DFT results

Within PBE, a neutral Si antisite on the Ta site in TaSiC₂ (R3m) (calculated in a cell of 28 atoms) (remark: doubtful: the average over energy may be far from the value at the Fermi level itself, and can even change the other way) is found to have a density of states within about 0.4 eV of the Fermi level of 0.329 states/eV per atom.
Within HSE06, the Sn₂SSe (100) surface (Pmn2₁) (slab thickness = 4.1 Å) is found to have an ionization potential of 5.3 eV.
GeBiSbTe₄ (C2/m) was studied in rev-vdW-DF2, where its mean distance from Ge to its 6 nearest neighbours equals 3.007 Å.
Within r2SCAN, a neutral Si monovacancy (next to 2 Pd and 4 Pt) in PtPdGeSi (Pm) (32-atom supercell, elemental reference states) (remark: doubtful: it includes the strain energy of another functional's geometry) is found to have a formation energy of 0.8 eV.
Within optB86b-vdW, substitutional Sb on the S site (site 1 of 3) in Zr₂S₃Te (P3m1) (at a (0001) biaxial strain of +3% (ordered structure's axes), site fraction 1/12) (remark: doubtful: the average over energy may be far from the value at the Fermi level itself, and can even change the other way) is found to have a density of states within about 0.4 eV of the Fermi level of 0.429 states/eV per atom.
Ta3Nb3CN2 (P3) was studied in PBE (remark: doubtful: it includes the strain energy of another functional's geometry), where its energy of mixing from TaNbN and TaNbC in the P31m structure equals -23.95 meV/atom.
Within PBEsol, the TiSi (010) surface (Cmmm) (slab thickness = 10.3 Å) is found to have a density of states within about 0.2 eV of the Fermi level of 0.715 states/eV per atom.
the wurtzite CdO (112̄0) surface (P6₃mc) (slab thickness = 7.3 Å) was studied in HSE03, where its calculated band gap equals 1.7 eV. In experiments on bulk CdO (Fm-3m), the optical gap is 2.5 eV (direct).
A neutral Sn monovacancy in Hf₂SnSiO₈ (I4̄m2) (calculated in a cell of 48 atoms) was studied in optB88-vdW, where its net spin moment of the cell equals 4 μB and its largest spin moment on one atom equals 0.600 μB.
the K₂Ba₃Sr₃ (112̄0) surface (R3m) (slab thickness = 3.5 Å) was studied in SevenNet-l3i5 (machine-learned potential), where its surface energy equals 0.1 J/m2.
Substitutional Si on the B site in B₂PN (P4̄m2) (12.5% Si doping) was studied in r2SCAN, where its lattice constant a equals 2.996 Å, its lattice constant c equals 4.144 Å, its mean distance from the doped site to its 4 nearest neighbours equals 1.948 Å and its change in volume per atom equals 6.762 %.
Within PBEsol, Si₄Ge₂CSn (P3m1) is found to have a volume of 20 Å³/atom.
Within PBE+D3(BJ), substitutional Cl on the Se site (site 7 of 7) in Pt₅SSe₇Te₂ (Cm) (7.14% Cl doping) is found to have a lattice constant a of 20.82 Å, a lattice constant b of 3.803 Å, a lattice constant c of 8.265 Å, a mean distance from the doped site to its 3 nearest neighbours of 2.617 Å and a change in volume per atom of 0.677 %.
Within PBEsol, a neutral Sn monovacancy (site 1 of 2) in Sn₃GeO₈ (Immm) (calculated in a cell of 24 atoms) is found to have a mean outward shift of the defect site's first shell of neighbours of 0.043 Å and a largest shift of a host atom of 0.087 Å.
A neutral Sn monovacancy in vacancy-ordered double perovskite Cs₂SnCl₆ (36-atom supercell, elemental reference states) was studied in r2SCAN+rVV10 (remark: doubtful: it includes the strain energy of another functional's geometry), where its formation energy equals 7.9 eV.
Substitutional S on the N site (site 4 of 6) in Al₃B₅N₈ (Cm) (site fraction 1/16) was studied in PBEsol, where its lattice constant a equals 9.635 Å, its lattice constant b equals 5.636 Å, its lattice constant c equals 5.044 Å, its mean distance from the doped site to its 2 nearest neighbours equals 1.977 Å and its change in volume per atom equals 7.208 %.
Within PBEsol, CuAu-ordered Ga₂AsSb (P4̄m2) is found to have a lattice constant a of 4.174 Å and a lattice constant c of 5.911 Å.
A neutral Al vacancy (14-fold site) in Ru2CoAl3 (Cmmm) (24-atom cell, from the pure elements) was studied in PBE (remark: doubtful: it includes the strain energy of another functional's geometry), where its formation energy equals 4.0 eV.
The (001) surface of β-FeP4 (C2/c) (8.2 Å film) was studied in PBEsol (remark: doubtful), where its mean distance to the nearest neighbour equals 2.176 Å, its distance between the film's outermost nuclei equals 6.380 Å and its shortest distance between two atoms equals 2.104 Å.
Within r2SCAN, the HfMoAs₄ (010) surface (Cm) (slab thickness = 8.4 Å) is found to have a calculated band gap of 0.0 eV.
Within PBE, the R8 Ge (112̄0) surface (H-terminated 12.5 Å slab) is found to have an electron affinity of 4.1 eV.
Within PBEsol, LaYTa₂O₈ (P2) is found to have an electron effective mass of 1.71 m_e.
Within LDA, a neutral F interstitial in SiO2 (C2221) (36-atom cell) is found to have a net spin moment of the cell of 1 μB and a largest spin moment on one atom of 0.305 μB.
A neutral In vacancy (site 2 of 2) in In2Ga3Sb5 (Cm) (30-atom cell) was studied in PBEsol+D3(BJ) (remark: doubtful: the moment doesn't fit the electron count, so bands are partly filled on this k-mesh), where its net spin moment of the cell equals 0.541 μB and its largest spin moment on one atom equals 0.094 μB.